the Si–O cleavage reaction Si(CH<sub>3</sub>)<sub>3</sub>–OSiH<sub>3</sub> + OH⁻ + N(CH<sub>3</sub>)<sub>4</sub>⁺ in water (cluster model of low-κ OSG) (3 further explicit waters, etchant at 1 mol/L, its parts already together, associative path) was studied in LC-ωPBE-D3(BJ)/SMD//B3LYP-D4 (remark: this method missed its lab check; the change with temperature is unreliable), where its log10 of the Eyring rate per bond in s⁻¹ (80 °C, 1 mol/L of preassociated etchant) equals 0.1.